Simulation summary

PBEsol run on trigonal Cs2KNb3O9 (space group P3m1) (remark: doubtful: the cell and its end members may not have kept one structure) finished: energy of mixing from KNbO3 and CsNbO3 in the R3m structure = 15.27 meV/atom
r2SCAN run on trigonal CsK2Nb3O9 (space group P3m1) (remark: doubtful: the cell and its end members may not have kept one structure) finished: energy of mixing from KNbO3 and CsNbO3 in the R3m structure = 20.92 meV/atom